compound & system & theory & remark & polarization reversal barrier [meV per formula unit] & energy of the switched state referenced to the as-built state, dopants staying on the same sites [meV per formula unit] & spontaneous polarization P$_s$ (half the switched charge along c) [μC/cm2] \\
\hline
polar orthorhombic (Pca2_1) HfO$_2$, Si on 6.25% of cation sites, uncompensated O vacancies on 1.56% of O sites & zero stress, one Hf$_{30}$Si$_2$O$_{63}$ SQS supercell, coherent switching, oxygen moving across the cation planes, Pbcm pathway & r2SCAN & not checked against measurements & 198.3 & 20.3 & 81.0 \\